Compound  System  Theory  Remark  Result
Σ83 (735)[11-2] symmetric tilt grain boundary in CsCl-type IrAl  -  r2SCAN + Landauer transport  this method missed its lab check on pure metals' clean boundaries; may not be converged  resistance–area product (RA) 9.19 fΩ m²; average electron reflection coefficient 74.0 %; Landauer conductance divided by cross-sectional area 0.08059 ×10¹⁵ S/m²
hcp Ru(0001) / D513 Ni2Al3(11-20) junction  stack order bottom → top, 11:2 coincidence-lattice match, strained by at most 2.3%, twist angle 2° between consecutive crystals' close-packed rows  PBEsol + Landauer transport  the same calculation in r2SCAN missed its lab check on sharp joins of pure metals; an idealized interface  resistance–area product (RA) 2.38 fΩ m²; electron reflection coefficient R (mean), bottom Ru side incidence 83.3 %; R̄ for electrons incident from the upper Ni₂Al₃ 51.4 %; Landauer conductance divided by cross-sectional area 0.2831 ×10¹⁵ S/m²
the (41-51) twin boundary in hcp Ru  -  PBEsol + Landauer transport  the same calculation in r2SCAN missed its lab check  resistance–area product (RA) 0.759 fΩ m²; average electron reflection coefficient 52.5 %; Landauer conductance divided by cross-sectional area 0.6918 ×10¹⁵ S/m²
asymmetric 33.6° grain boundary (-2 -13 5)/(-3 -3 2) (Σ33) in bcc W  -  r2SCAN + Landauer transport  this method missed its lab check  resistance–area product (RA) 1.36 fΩ m²; average reflection probability R for electrons incident from the (2̄ 1̄3 5) grain 54.2 %; average reflection probability R for electrons incident from the (3̄ 3̄ 2) grain 52.9 %; Landauer conductance divided by cross-sectional area 0.3930 ×10¹⁵ S/m²
the Σ89 (13 3 0)[001] symmetric tilt grain boundary in bcc Mo  -  LAK + Landauer transport  the same calculation in r2SCAN missed its lab check  resistance–area product (RA) 0.780 fΩ m²; average electron reflection coefficient 48.2 %; Landauer conductance divided by cross-sectional area 0.6180 ×10¹⁵ S/m²
Σ21 (111) twist grain boundary in fcc Cu  -  PBEsol + Landauer transport  the same calculation in r2SCAN missed its lab check  resistance–area product (RA) 0.103 fΩ m²; average electron reflection coefficient 10.3 %; Landauer conductance divided by cross-sectional area 0.9989 ×10¹⁵ S/m²
Σ93 (825)[11-2] symmetric tilt grain boundary in fcc Al  -  r2SCAN + Landauer transport  this method missed its lab check  resistance–area product (RA) 0.361 fΩ m²; average electron reflection coefficient 33.5 %; Landauer conductance divided by cross-sectional area 0.9303 ×10¹⁵ S/m²
fcc Cu(111)/N-terminated rocksalt TiN(111)/fcc Cu(111) heterostructure with a TiN thickness of 11 atomic planes  bottom-to-top order, 13:9:13 commensurate interface supercell (surface cells per layer), max. strain 1%, layer-to-layer twist of close-packed rows 14°, then 14°, top and bottom electrodes aligned  PBEsol + Landauer transport  the same calculation in r2SCAN missed its lab check on sharp joins of pure metals; an idealized interface  resistance–area product (RA) 2.39 fΩ m²; average electron reflection coefficient 72.7 %; Landauer conductance divided by cross-sectional area 0.3039 ×10¹⁵ S/m²
CSL Σ=3 asymmetric tilt boundary in fcc Ir, with (111̄) of one grain facing (1̄1̄5) of the other and a common [11̄0] tilt axis  -  r2SCAN + Landauer transport  this method missed its lab check  resistance–area product (RA) 0.502 fΩ m²; average reflection probability R for electrons incident from the (111̄) grain 47.7 %; average reflection probability R for electrons incident from the (1̄1̄5) grain 51.5 %; Landauer conductance divided by cross-sectional area 0.9883 ×10¹⁵ S/m²
Σ17 (530)[001] symmetric tilt grain boundary in C11b MoSi2  -  LAK + Landauer transport  the same calculation in r2SCAN missed its lab check on pure metals' clean boundaries; sensitive to the cell, as the crystal has few channels  resistance–area product (RA) 12.4 fΩ m²; average electron reflection coefficient 56.2 %; Landauer conductance divided by cross-sectional area 0.04535 ×10¹⁵ S/m²
fcc Rh(111)/O (14.2 atoms/nm²)/fcc Rh(111) interface  layers listed bottom-up, with close-packed rows aligned and the two leads in twin orientation  PBEsol + Landauer transport  the same calculation in r2SCAN missed its lab check on sharp joins of pure metals; an idealized interface; a lower structure may exist  resistance–area product (RA) 0.581 fΩ m²; average electron reflection coefficient 55.7 %; Landauer conductance divided by cross-sectional area 0.9595 ×10¹⁵ S/m²
fcc Rh(111)/TiN(001)/fcc Rh(111) junction with 6 atomic layers of rock-salt TiN  layers given from bottom to top, coincidence supercell of 16:11:16 surface cells, strain ≤ 1.6%, close-packed directions rotated by 4° then 4° from one crystal to the next, leads in twin orientation  LDA + Landauer transport  the same calculation in r2SCAN missed its lab check on sharp joins of pure metals; an idealized interface; its magnetic state is unsure  resistance–area product (RA) 3.80 fΩ m²; average electron reflection coefficient 89.4 %; Landauer conductance divided by cross-sectional area 0.2353 ×10¹⁵ S/m²
the fcc Cu(111) / 4 atomic planes of bcc Mo(110) / fcc Cu(111) junction  listed from the bottom up, matched at 10:8:10 surface cells, strained by up to 1.1%, each crystal's close-packed rows turned from the last one's by 6° then 6°, the two leads aligned  LAK + Landauer transport  the same calculation in r2SCAN missed its lab check on sharp joins of pure metals; an idealized interface  resistance–area product (RA) 1.55 fΩ m²; average electron reflection coefficient 63.2 %; Landauer conductance divided by cross-sectional area 0.4087 ×10¹⁵ S/m²
Σ5 (310)[001] symmetric tilt grain boundary in rock-salt ZrN  -  r2SCAN + Landauer transport  this method missed its lab check on pure metals' clean boundaries; may not be converged  resistance–area product (RA) 1.31 fΩ m²; average electron reflection coefficient 58.8 %; Landauer conductance divided by cross-sectional area 0.4483 ×10¹⁵ S/m²
54° (1̄0 3̄ 1̄)/(9 4 3̄) asymmetric grain boundary in θ-CuAl₂  -  PBEsol + Landauer transport  the same calculation in r2SCAN missed its lab check on pure metals' clean boundaries; may not be converged  resistance–area product (RA) 0.978 fΩ m²; average reflection probability R for electrons incident from the (1̄0 3̄ 1̄) grain 48.5 %; average reflection probability R for electrons incident from the (9 4 3̄) grain 48.9 %; Landauer conductance divided by cross-sectional area 0.4976 ×10¹⁵ S/m²
(314̄3) TB in hcp-Re  -  r2SCAN + Landauer transport  this method missed its lab check  resistance–area product (RA) 1.30 fΩ m²; average electron reflection coefficient 60.7 %; Landauer conductance divided by cross-sectional area 0.4665 ×10¹⁵ S/m²